r²SCAN gives Be2Si2C3 (P42/nmc) a total magnetic moment per atom of 0.00 Bohr magnetons per atom. r²SCAN predicts that orthorhombic TiGd2O5 (remark: without LO-TO splitting) has a highest Γ-point phonon frequency of 852 cm⁻¹. r²SCAN predicts that KNaNb2O6 (R3) (remark: without LO-TO splitting) has a highest Γ-point phonon frequency of 921 cm⁻¹. r²SCAN+rVV10 predicts that Zn3SiP2Se2 (P-4m2) has a calculated density of 4.50 g cm⁻³, a decomposition energy ΔE_d (compound minus competing phases) of 45 meV per atom and a cohesive energy of the solid of 3.36 eV atom⁻¹. r²SCANh predicts that LiSr2Al(CN2)4 (Pbcn) has a computed bandgap energy of 4.61 eV. r²SCAN+U predicts that AlMoB2O6 (R-3) (temperature: 300, grain: 20) (remark: without scattering by spins) has a lattice thermal conductivity along the most conductive direction at 300 K (BTE, r2SCAN+U) of 35.41 W/mK, a κ_l,avg (300 K, isotopically pure, BTE, r²SCAN+U) of 34.62 W/mK, a BTE-calculated LTC along the a axis at 300 K using r2SCAN+U of 35.41 W/mK, a lattice thermal conductivity along the b axis at 300 K (BTE, r2SCAN+U) of 35.41 W/mK and a c-axis lattice thermal conductivity at 300 K from the Boltzmann transport equation with r2SCAN+U of 27.04 W/mK. HSE predicts that Y4C7 (yttrium carbide) (P2_1/c) has a mean atomic volume of 14.4 Å³/atom. isotropic Eliashberg theory in r²SCAN gives Mo2AlSi3 (P3112) (spin-orbit: if heavy) a superconducting critical temperature T_c (isotropic Migdal–Eliashberg, r2SCAN, with any spin–orbit coupling correction) of 0.0 K. Meep, on r²SCAN+U with the gap of HSE06 gives Ti4GeV2O15 (C2/c) a wire-grid polarizer extinction ratio at 248 nm of 45.6 dB and a wire grid polarizer transmission (248 nm) of 39 %. r²SCAN+rVV10, Reuss's bound at 300 K gives intermetallic K3Na3Bi2 (P-3m1) a Reuss-averaged bulk modulus B_R at 300 K (r2SCAN+vdW) of 13.8 GPa. r²SCAN gives intermetallic MnCoNi6 (P4/mmm) a formation energy per atom of -0.10 eV atom⁻¹. HSE gives Be2GeO4 (I-42d) a computed E_g (direct) of 5.93 eV. r²SCAN+U predicts that CdFe2F6 (P42/mnm) has a maximum local magnetic moment of 3.46 μB, a volume magnetization μ_0M of 0.00 T and an E(lowest non-FM order) − E(FM) of -13 meV per magnetic atom. r²SCAN predicts that HfTi2AlB8 (hafnium titanium aluminum boride) (P6/mmm) has a total magnetic moment per atom of 0.00 Bohr magnetons per atom. r²SCAN+rVV10 predicts that Li4La5Se7 (lithium lanthanum selenide) (P-3m1) has a calculated density of 5.42 g cm⁻³, a decomposition energy ΔE_d (compound minus competing phases) of 18 meV per atom, a cohesive energy of the solid of 4.84 eV atom⁻¹ and a density of states at the Fermi energy of 0.42 per eV per atom. HSE gives CaYTa2O3N3 (R3) a mean atomic volume of 12.5 Å³/atom. r²SCAN predicts that KBaTiTaO6 (R3m) has a high-frequency relative permittivity of 5.12, a min. optical phonon freq. (Γ point) of 141 cm⁻¹, a maximum phonon frequency ω_max at Γ (with NAC) of 848 cm⁻¹ and a mean infrared-active phonon frequency of 164 cm⁻¹. HSE gives Cs2ZnSnTe4 (cesium zinc tin telluride) (Cc) a computed bandgap energy of 1.32 eV. r²SCAN predicts that rubidium trimolybdate(110) (C2/c) has a surface energy γ of 0.17 J/m². r²SCAN+rVV10 predicts that CsCu2VTe4 (cesium copper vanadium telluride) (Ama2) has a formation energy per atom of -0.54 eV atom⁻¹. r²SCAN+rVV10 gives Tl2GeS4 (P2_1/c) a computed bandgap energy of 1.99 eV. r²SCAN predicts that RuTe2 (Pa-3) has a calculated density of 8.85 g cm⁻³, a decomposition energy ΔE_d (compound minus competing phases) of 11 meV per atom and a cohesive energy of the solid of 4.00 eV atom⁻¹. Experimentally, RuTe2 (Pa-3) has a density of 9.066 g/cm³ (pyrite). r²SCAN predicts that Fe3MgCaSi3N8 (P-4) (remark: the magnetic order is undecided) has a maximum local magnetic moment of 3.29 μB, a volume magnetization μ_0M of 0.00 T, a magnitude of the spin polarization at the Fermi level of 0.00 % and an E(lowest non-FM order) − E(FM) of -261 meV per magnetic atom. r²SCAN predicts that MnMgB24C4(010) (Imm2) (remark: may be polar) has a surface energy γ of 2.38 J/m².